Computed values

With r2SCAN-D4//ωB97X-D3(BJ), we obtain for the gas-phase dissociative electron attachment e⁻ + BMe3(OMe2) → BMe2(OMe2) + CH3⁻ (remark: not checked against measurements) a thermochemical threshold energy at 0 K of 3.96 eV.

With BEEF-vdW + harmonic transition-state theory on rescaled rev-vdW-DF2 geometries and vibrations, we obtain for inward diffusion of O at the Si/Ti-terminated TiSi(210) surface (axes b < c < a, 1.0 O atoms/nm², from its most stable site up to 2.15 Å deep to that 2.15 to 4.3 Å deep) (remark: not checked against measurements; a host atom moved far off its site) a log10 of the rate constant in s⁻¹ (200 °C) of 0.3, a log10 of the rate constant in s⁻¹ (300 °C) of 2.5 and a log10 of the rate constant in s⁻¹ (400 °C) of 4.0.

With r2SCAN on r2SCAN+rVV10 geometries, we obtain for a free-standing (100) film of 6 cation layers cut from polar orthorhombic (Pca21) Hf0.5Zr0.5O2 (polar axis c, Hf and Zr in alternate planes, 1×2 cell, bare, doped with 2 Nd for Hf and 1 O vacancy per 51 Å² cell, dopants in the outermost cation layer at the face with the lower vacuum level before doping) (remark: not checked against measurements; the doped film is only metastable) a solution energy (taking up hexagonal Nd2O3 and giving off monoclinic HfO2) of -0.185 eV per Nd and a change on doping in the vacuum-level step (face with the higher vacuum level before doping minus face with the lower vacuum level before doping) of 1.70 eV.

With RPBE//r2SCAN+rVV10, we obtain for the reaction Zr(N2H4)* + 4 F* → Zr vacancy + ZrF4(N2H4)(g) at a top Zr atom (originally bonded to 6 F; already out on the surface, 6.4 Å from its lattice site) on fluorinated m-ZrO2(-111), F areal density 18.0 × 10¹⁴ cm⁻² (in a rebuilt form of the surface, 1.33 nm² cell) (remark: not checked against measurements; a state may be metastable; includes a rearrangement of the surface; the surface has many rebuilt forms, and lower ones may exist; the surface is metastable, as it has a lower form) a desorption energy of the etch product of -0.28 eV.

With r²SCAN, we obtain for W-site Ga in amorphous W39Si23N38 (mean over sites) (remark: not checked against measurements; a learned potential made the glass; some hops don't start from their lowest state; some hops end in hardly any well; sites were chosen for an easy hop of the host's atom) a barrier to hop into a neighbouring W vacancy of 0.40 eV and an activation energy of the vacancy hop relative to W's own (barrier difference less binding) of -1.49 eV.

Calculations on the reaction Si-H* + MgCp2 → Si-C5H5* + MgH(C5H5) (ligand's swap with surface hydrogen) on Si(100)-2×1 slab with the dangling bond of every dimer atom saturated by one H (1.18 nm² cell) with r2SCAN+rVV10 (remark: its k-points omit Γ, so the gap may be too wide) yield a highest occupied level of the slab (before the step, relative to vacuum) of -5.26 eV, a lowest unoccupied level of the slab (before the step, relative to vacuum) of -3.56 eV and a highest occupied level of the slab (after the step, with any gaseous product gone, relative to vacuum) of -5.18 eV.

Calculations on the Cl⁻ + Cu(PF3)⁺ ion-pair channel of gas-phase CuCl(PF3) under electron impact with CCSD(T)//ωB97X-D3(BJ) (remark: not checked against measurements) yield a thermochemical threshold energy at 0 K of 7.98 eV.

Calculations on interstitial Cl (Cl(i)) diffusion in Ni2Al3 (P-3m1) with r²SCAN (remark: not checked against measurements; the lowest interstitial has a host atom off its site, which may take a high barrier to reach; in the undisturbed crystal it would dissolve less, bind to vacancies much more strongly and perhaps move faster; one hop wasn't confirmed by a DFT saddle, so a barrier may be higher; reaching this path from the most stable site may cost more) yield a migration barrier for diffusion within the (001) plane (without zero-point energy) of 1.11 eV and a migration barrier for diffusion within the (001) plane (with zero-point energy) of 1.10 eV.

Calculations on the surface step SiH2N(C(CH3)(NCH3))(CH3)* → Me-amd* + SiH2* on the Ni/Si-terminated NiSi(010) surface (axes b < a < c) (Me-amd: N,N'-dimethylacetamidinate) with r2SCAN+rVV10//rev-vdW-DF2 (remark: not checked against measurements) yield a reaction energy (each species adsorbed separately) of -0.83 eV.

With r2SCAN on HSE06 geometries, we obtain for Nb on C's site in C (Fd-3m) (charge 0, spin 1/2, about D2d symmetry) a net spin on all the C atoms of 0.35 electrons and a net spin on all the Nb atoms of 0.65 electrons.

Calculations on intermediate 2 of the H3O⁺-assisted Ge-O bond cleavage of Ge(OH)-OGeOH, a cluster model of GeO, by HF in water (3 further explicit waters, etchant at 1 mol/L, its parts already together, associative path; at this point: adduct) with B3LYP-D4/C-PCM yield a Ge-O distance (bond to the leaving group) of 1.890 Å, a Ge-F distance (new bond) of 1.901 Å and an angle between the new bond and the bond to the leaving group of 94 degrees.

Calculations on the protonolysis reaction MoF5 + (CH3)3CNH2 → Mo((CH3)3CNH)F4 + HF in the gas phase with PW6B95-D3(BJ)//ωB97X-D3(BJ) (remark: the same calculation in ωB97M-V missed its lab check on transition metals' reaction enthalpies) yield a reaction enthalpy at 298 K of -49.0 kJ/mol.

Calculations on BeSe (F-43m) (in tension along [100], other stresses relaxed) with r²SCAN (remark: past the first instability in r2SCAN) yield a volume change (at 45% tensile strain) of 35.6 %, a volume change (at 47.5% tensile strain) of 38.3 %, a volume change (at 50% tensile strain) of 41.0 %, a volume change (at 52.5% tensile strain) of 43.7 %, a volume change (at 55% tensile strain) of 46.2 % and a volume change (at 57.5% tensile strain) of 48.6 %.

With DD-PBE0 + transition-state theory with r2SCAN prefactors, we obtain for interstitial hydrogen in amorphous In2O3 (180-atom sample no. 2) (remark: a learned potential made the glass; the activation energy is too high, to judge by measurements) a log10 of the diffusivity's Arrhenius prefactor in cm²/s (charge +1, 100 to 400 °C) of -1.4.

With HSE06, we obtain for a Rh dopant on a Ga site (RhGa) in ordered Ga0.25Al0.75P (P-43m) (an ordered alloy) (remark: less sure for a partly filled d or f shell) a transition level above valence band (+1/0) of 0.76 eV, a transition level below conduction band (+1/0) of 1.55 eV, a transition level above valence band (0/-1) of 1.18 eV and a transition level below conduction band (0/-1) of 1.13 eV.

Calculations on a Zn atom (neighbours O at 1.88 and 1.93 Å; H at 1.74 Å; nearest metal Ga at 2.55 Å; 1.55 Å from the defect) at an O vacancy holding one H (charge 0; as H on metal; the missing O was bonded to 2 Ga and 1 Zn; nearest metals Zn at 1.6 Å, Ga at 1.9 Å, Ga at 2.1 Å, Zn at 3.1 Å and Zn at 3.5 Å) in Ga-Zn-O in the amorphous phase (Ga:Zn at. ratio 1:2) with LAK on r2SCAN geometries (remark: a learned potential made the glass; this form is never the stable one in HSE06) yield a net s spin on the atom (in its PAW sphere) of 0.011 electrons, a net p spin on the atom (in its PAW sphere) of 0.051 electrons and a net d spin on the atom (in its PAW sphere) of 0.025 electrons.

Calculations on the second intermediate in the aqueous cleavage of the Si-N bond of Si(OSiH3)2(NH2)-NHSiH3 (a cluster model of silicon oxynitride) by water (helped by NH3) (3 further explicit waters, etchant at 1 mol/L, associative path; at this point: adduct) with ωB97M-V/SMD//B3LYP-D4 yield a Si-N Wiberg bond order (bond to the leaving group) of 0.77, an intrinsic atomic orbital charge on the central Si of 1.79 e and an intrinsic atomic orbital charge on the leaving N of -1.17 e.

Calculations on a shorted FeCAP made of (001)-oriented Pca21 HfO2 and W(110) electrodes (8 cation planes thick, bcc W strained to fit the film, abrupt single-domain model, polarization counted from cubic fluorite, with 1/2 N added for each outermost cation at its top interface) with PBEsol with a finer k-mesh on r2SCAN+rVV10 geometries (remark: not checked against measurements) yield an energy difference between the polarities (polarized up minus down) of 0.06 J/m².

With HSE06 on r2SCAN geometries, we obtain for an O atom (bonded to 4 In; 2.98 Å from the defect) at an O vacancy with one H 2.3 Å away (charge -1; as H on metal; the missing O was bonded to 3 In; the metals nearest to the vacant site are In at 1.5 Å, In at 1.9 Å, In at 2.3 Å, In at 3.1 Å and In at 3.5 Å) in amorphous multicomponent oxide with In, Ga and Zn cations in a mole ratio of 10:1:1 (remark: such values missed their lab check; a learned potential made the glass; it may ionize in a larger cell; metals trap two of the electrons, and in HSE06 such forms are almost never as stable as charge +1) a quadrupole coupling C_Q of ¹⁷O of -1.03 MHz.

Calculations on an O atom (bonded to 2 In and 1 Ga at 1.99 to 2.09 Å) in amorphous multicomponent oxide with In, Ga and Zn cations in a mole ratio of 4:1:1 (defect-free, quenched sample 5) with r²SCAN (remark: such values missed their lab check; a learned potential made the glass) yield a quadrupole coupling C_Q of ¹⁷O of 6.14 MHz and a field-gradient asymmetry η of 0.38.

Calculations on a Mg dopant on a Ga site neighboring Be at an interstitial site (Mg(Ga)–Be(i)) in GaN (charge +1) with r²SCAN (remark: such values missed their lab check, which had only other elements) yield an initial-state Ga 2p binding-energy shift from the perfect crystal (mean over 2 atoms 2.8 Å from the defect's centre, the lower in value of 2 sorts there) of 0.58 eV, an initial-state Ga 2p binding-energy shift from the perfect crystal (mean over 2 atoms 2.8 Å from the defect's centre, the higher in value of 2 sorts there) of 0.88 eV, an initial-state Ga 2p binding-energy shift from the perfect crystal (mean over 2 atoms 3.2 Å from the defect's centre) of 0.67 eV, an initial-state Ga 2p binding-energy shift from the perfect crystal (one atom 3.7 Å from the defect's centre) of 0.65 eV, an initial-state Ga 2p binding-energy shift from the perfect crystal (mean over 2 atoms 3.9 Å from the defect's centre) of 0.11 eV and an initial-state Ga 2p binding-energy shift from the perfect crystal (one atom 4.0 Å from the defect's centre) of 0.13 eV.

Calculations on the reaction O-TaCl4* + H2O → O-TaCl3(OH)* + HCl (co-reactant's ligand exchange; following O-H* + TaCl5 → O-TaCl4* + HCl; the grafted Ta is bonded to one O of the surface; one surface proton has also moved) on amorphous Ta2O5 with 4.7 OH per nm² (1.27 nm² cell) with rev-vdW-DF2//r2SCAN+rVV10 (remark: not checked against measurements; one patch of a glass that a learned potential made; the reference surface relaxed to a lower form) yield an adsorption energy before reaction (negative if bound) of -0.86 eV, a reaction energy (from the separated reactants to the separated products) of 0.33 eV, a reaction energy (from the separated reactants to the separated products, at the best site found) of 0.00 eV, a reaction energy (from the separated reactants to the adsorbed products, before desorption) of -0.13 eV and a desorption energy of the gaseous product of 0.46 eV.

With transition-state theory with Eckart tunneling on ωB97M-V//ωB97X-D3(BJ), we obtain for the gas-phase ligand-exchange reaction IrCl(CO)3 + Al(C2H5)3 → Ir(C2H5)(CO)3 + Al(C2H5)2Cl (remark: not checked against measurements; overstated, as the saddle lies below the reactants) a log10 of the reaction probability per collision (100 °C, high-pressure limit) of -1.7, a log10 of the reaction probability per collision (200 °C, high-pressure limit) of -2.9, a log10 of the reaction probability per collision (300 °C, high-pressure limit) of -3.6 and a log10 of the reaction probability per collision (400 °C, high-pressure limit) of -4.1.

Calculations on a neutral Nb vacancy in NbSi2 (P6222) (removed Nb referred to the pure element) with PBEsol on rescaled r2SCAN geometries (remark: not checked against measurements) yield a defect formation energy of 3.86 eV.